Q: What does r²SCAN give for the (001) facet of Cd2NiTi5 (space group P4mm, no. 99)?
A: The surface energy σ is 0.9 J/m².

Task: estimate the r²SCAN result for 2H-YCuO2 (space group P63/mmc).
Answer: bulk modulus B 128 GPa

Task: estimate the r²SCAN result for double perovskite NbLuSr2O6.
Answer: crystal density 6.50 g/cm³, energy above the convex hull of competing phases -47 meV atom⁻¹ and cohesive energy 6.54 eV per atom

Q: What does r²SCAN give for K4HgMo3O12 (space group C2/c) (element: Li)?
A: The average binding energy of interstitial Li is 3.03 eV, the mean lithium intercalation potential is 3.03 V, the volumetric strain ΔV/V0 due to filling with Li is 6.6 %, the number of Li atoms inserted per formula unit is 2 and the energy above competing phases after full Li insertion is 50 meV atom⁻¹.

Task: estimate the r²SCAN result for Ti2AsTe (space group P-6m2, no. 187) (remark: the magnetic order is undecided).
Answer: maximum magnetic moment on an individual atom 0.65 μ_B, μ_0M_s 0.00 T and absolute DOS spin polarization at EF 0.00 %

Task: estimate the r²SCAN result for Cr5S9 (space group R-3m, no. 166).
Answer: E_f -0.8 eV per atom

Task: estimate the r²SCAN result for the (100) facet of Os3Nd2SrSi9 (space group Cm, no. 8).
Answer: surface energy σ 1.4 J/m²

Task: estimate the r²SCAN+U result for ordered CaHf0.5Ti0.5O3 (space group R3, no. 146).
Answer: calculated Eg^dir 4.46 eV and calculated band gap including spin-orbit coupling 4.39 eV

Task: estimate the r²SCANh result for a neutral N vacancy in Be3TaN3 (space group P-6m2).
Answer: vacancy-induced Δμ_tot 1 μ_B

Task: estimate the r²SCAN result for the (210) facet of MnP-type PtSi.
Answer: surface energy σ 1.3 J/m²

Q: What does r²SCAN give for the (0001) facet of Pd3Ni (space group P-3m1, no. 164)?
A: The electron work function is 4.8 eV.

Task: estimate the r²SCAN result for the (0001) facet of Au2Hf3N2 (space group R-3m, no. 166).
Answer: surface energy σ 1.1 J/m²

Measurements on InSb (F-43m) find a density of 5.775 g/cm³ (298 K) and a cohesive energy of 523 kJ/mol (298 K, enthalpy of atomization at 25 C).
Q: What does r²SCAN+rVV10 give for zinc-blende InSb (space group F-43m, no. 216)?
A: The crystal density is 5.67 g/cm³, the energy above the convex hull of competing phases is -183 meV atom⁻¹ and the cohesive energy is 2.92 eV per atom.

Task: estimate the r²SCAN result for H in an interstitial position in Re2Si3 (space group I4/mmm, no. 139).
Answer: H binding energy (one added atom) -1.05 eV, relaxation volume of one H interstitial 4.4 Å^3 and change in total cell magnetisation on addition of one hydrogen atom 0.00 μ_B

Task: estimate the r²SCAN result for the (100) facet of Pa3LuN4 (space group Cmmm, no. 65).
Answer: surface energy σ 1.7 J/m²

Q: What does r²SCAN give for the (001) facet of Al5Ag2Ti (space group Pmma, no. 51) (slab: large)?
A: The r²SCAN ΔE_ads(F) is 0.07 eV.

Q: What does r²SCAN give for BaSiO3 (space group P6_3/mmc, no. 194)?
A: The hole self-trapping energy is 0.53 eV and the energy of the self-trapped hole level above the valence band maximum is 1.94 eV.

Q: What does PBEsol against the same mixture relaxed again give for V4FeMn15N20 (space group P4/m, no. 83) (compare: mixture)?
A: The formation energy with respect to competing phases (PBEsol) is 70 meV atom⁻¹.

Q: What does GGA-PBEsol give for Mo4RuOsSi2 (space group P4mm)?
A: The E_f is -0.1 eV per atom.

Q: What does r²SCAN give for V5As2Se2 (space group C2/m)?
A: The net spin moment is 0.0 Bohr magnetons per atom.

Q: What does r²SCAN give for ordered Mg0.5Cd0.5S (space group P-4m2, no. 115)?
A: The calculated energy gap is 2.6 eV.

Q: What does r²SCAN give for BiMn3 (space group Cmcm, no. 63)?
A: The crystal density is 8.04 g/cm³, the energy above the convex hull of competing phases is 34 meV atom⁻¹, the cohesive energy is 2.98 eV per atom and the Fermi-level density of states is 0.57 per eV per atom.

Task: estimate the HSE result for Al3BaLiN4 (space group P4_2/m, no. 84).
Answer: calculated energy gap 3.5 eV

Task: estimate the r²SCAN result for Sc2LuP3 (space group P-3m1, no. 164).
Answer: E_f -1.7 eV per atom